First-principles data

Q: What does RPBE give for Li2TaNbO6 (space group R3) (R3 order with 77% unlike pairs) (remark: doubtful: it includes the strain energy of another functional's geometry)?
A: The energy relative to the R3 ordering with 100% unlike pairs is 54.83 meV/atom.

Task: estimate the PBEsol result for Sc2AlBiO6 (space group R3) (R3 order with 88% unlike pairs).
Answer: energy relative to the R3 ordering with 100% unlike pairs -15.55 meV/atom

Task: estimate the LDA result for PbBi2ZrO6 (space group R3) (R3 order with 20% unlike pairs).
Answer: energy relative to the R3 ordering with 100% unlike pairs 20.23 meV/atom

Q: What does SevenNet-l3i5 (machine-learned potential) give for Al2GaScO6 (space group R3) (R3 site ordering, fraction of unlike pairs = 38%)?
A: The energy relative to the R3 ordering with 100% unlike pairs is -1.653 meV/atom.